Computed values

* Si, Cl at an interstitial site, charge 0, spin 1/2, about C2 symmetry, nucleus: Si with 4 Si at 2.33 to 2.36 Å, 5.51 Å from the atom with the most spin, mean of 4 alike: DD-PBE0 on HSE06 geometries (remark: the cell is far too small for this state; sensitive to the k-mesh) Voronoi spin population of the atom 0.006 electrons
* monoclinic HfO2, complex of Sc on the Hf site and C on the O site, charge +1, spin 1, on the O site with 3 Hf at a mean 2.08 Å, about C1 symmetry, nucleus: Hf with 6 O at 2.04 to 2.27 Å and 1 C at 2.46 Å, 2.46 Å from the atom with the most spin: PBEsol on HSE06 geometries (remark: the ground state is unsure) Voronoi spin population of the atom 0.098 electrons
* zinc-blende SiC, complex of a Si vacancy and P on the Si site, 3C polytype, charge -1, spin 1, about Cs symmetry, nucleus: Si with 4 C at 1.83 to 1.91 Å, 3.66 Å from the atom with the most spin, mean of 2 alike: HSE06 Voronoi spin population of the atom 0.009 electrons, s-orbital spin population in the atom's PAW sphere -0.002 electrons, net p-electron spin within the atom's projector augmented-wave sphere -0.005 electrons, integrated d spin density inside the atomic PAW sphere 0.009 electrons
* ordered Hf0.5Zr0.5O2 [Pc, monoclinic], W on the Hf site, polar orthorhombic phase, Hf and Zr in alternate (001) planes, charge -2, spin 1, about C1 symmetry, nucleus: Zr with 7 O at 2.04 to 2.27 Å, 3.42 Å from the atom with the most spin: HSE06 (remark: this charge is never the stable one) Voronoi spin population of the atom 0.009 electrons, s-orbital spin population in the atom's PAW sphere 0.003 electrons, integrated d spin density inside the atomic PAW sphere 0.006 electrons
* baddeleyite (ZrO2), Ag on the Zr site, charge -2, spin 1/2, about C1 symmetry, nucleus: Zr with 7 O at 1.97 to 2.28 Å, 3.84 Å from the atom with the most spin: HSE06 Voronoi spin population of the atom 0.007 electrons, s-orbital spin population in the atom's PAW sphere 0.001 electrons, net p-electron spin within the atom's projector augmented-wave sphere 0.001 electrons, integrated d spin density inside the atomic PAW sphere 0.006 electrons
* zinc-blende GaP [F-43m], Li on Ga's site, charge -1, spin 1/2, about C3v symmetry, nucleus: Ga with 4 P at 2.31 to 2.38 Å, 4.6 Å from the atom with the most spin, mean of 6 alike: PBEsol on HSE06 geometries Voronoi spin population of the atom 0.001 electrons
* AlN, complex of Zr on the Al site and Zn on the Al site, charge -1, spin 1/2, about Cs symmetry, nucleus: Al with 4 N at 1.84 to 1.90 Å, 3.26 Å from the atom with the most spin, mean of 2 alike: DD-PBE0 on HSE06 geometries Voronoi spin population of the atom 0.007 electrons
* rutile SnO2, Y on the Sn site, charge +1, spin 1, about C2v symmetry, nucleus: Sn with 6 O at 2.06 to 2.07 Å, 3.7 Å from the atom with the most spin, mean of 2 alike: r2SCAN on HSE06 geometries Voronoi spin population of the atom -0.001 electrons
* hexagonal La2O3 [P-3m1, trigonal], complex of an O vacancy and Y on the La site, charge -1, spin 1/2, on the O site with 6 La at a mean 2.73 Å, about C1 symmetry, nucleus: La with 7 O at 2.36 to 2.84 Å, with the most spin: DD-PBE0 on HSE06 geometries (remark: this charge is never the stable one; the defect's images may have set the spin's place) Voronoi spin population of the atom 0.081 electrons
* tetragonal TiSrO3, Ag on the Ti site, charge -1, spin 1, about C1 symmetry, nucleus: Ti with 6 O at 1.88 to 2.04 Å, 3.94 Å from the atom with the most spin: r2SCAN on HSE06 geometries (remark: some of the distortion may be the host's own) Voronoi spin population of the atom 0.021 electrons
* zircon-type HfSiO4, complex of Al on the Si site and Al on the Si site, charge -1, spin 1/2, about Cs symmetry, nucleus: Hf with 8 O at 2.07 to 2.32 Å, 2.19 Å from the atom with the most spin: PBEsol on HSE06 geometries (remark: this charge is never the stable one) Voronoi spin population of the atom -0.009 electrons